| compound | symmetry | system | method | remark | result | experiment |
|---|---|---|---|---|---|---|
| rocksalt CaSe | - | - | LDA | - | K<sub>0</sub> 58 GPa | bulk modulus = 51 GPa |
| LiClF<sub>2</sub> | P6<sub>3</sub>/mmc | - | WC | - | calculated bandgap 1.72 eV | - |
| Zn7S2Se2Te3 | C2/m | - | HSE06 | - | calculated bandgap 0.00 eV | - |
| BaPdO<sub>3</sub> (barium palladium oxide) | P6<sub>3</sub>22 | lattice fixed to that of CaPdO<sub>3</sub> | r2SCAN+D3(BJ) | without LO-TO splitting | highest-frequency Γ mode without LO–TO splitting 737 cm-1 | - |
| MgRhCuGa intermetallic | F-43m | - | HSE06 | - | K<sub>0</sub> 129 GPa | - |
| CaOBr | C2/m | - | ωB97X | - | calculated bandgap 9.81 eV | - |
| Sr2MnO3 | Immm | - | PBEsol | without LO-TO splitting | highest-frequency Γ mode without LO–TO splitting 538 cm-1 | - |
| Li<sub>3</sub>BrICl | Cc | - | PET-OMat-S+D3(BJ) (machine-learned potential) | - | enthalpy of formation -1.76 eV/atom | - |
| Y<sub>2</sub>CuZn intermetallic | P4/mmm | - | HSE06 | - | K<sub>0</sub> 64 GPa | - |
| RbBrCl2 | R-3m | - | r2SCAN | - | low-frequency dielectric constant 8.7 | - |
| TaNbRu4Pt2 | I4/mmm | - | SevenNet-0 (machine-learned potential) | without LO-TO splitting | highest-frequency Γ mode without LO–TO splitting 208 cm-1 | - |
| CuAl<sub>3</sub>As<sub>2</sub>Se<sub>2</sub> | P-4m2 | - | LDA | - | enthalpy of formation -0.54 eV/atom | - |
| ordered Ga<sub>0.8</sub>In<sub>0.2</sub>Sb | Imm2 | - | r2SCAN | - | average volume per atom 30.0 A^3/atom | - |
| NaMnSb (sodium manganese antimonide) | P4/nmm | -1% uniaxial strain parallel to [100] | PBEsol+DMFT | - | largest persistent d-electron local moment in the paramagnet 4.784 Bohr magnetons; instantaneous d-shell moment (maximum over sites) 4.807 Bohr magnetons | - |
| SnPb<sub>3</sub>Ge<sub>4</sub> (tin lead germanide) | P3m1 | - | r2SCAN | - | density ρ 6.909 g/cm³; ⟨d<sub>NN</sub>⟩ 2.639 Å; a-axis length 4.390 Å; c 14.85 Å; average distance from the Pb site to its 4 nearest neighbors 2.848 Å | - |
| ordered GaAs<sub>0.5</sub>Sb<sub>0.5</sub> | Cm | +1.5% uniaxial strain parallel to [100] | CAM-B3LYP | - | calculated E<sub>g</sub> (direct) 2.954 eV | unstrained GaAs0.5Sb0.5 (alloy, F-43m): band gap = 0.81 eV |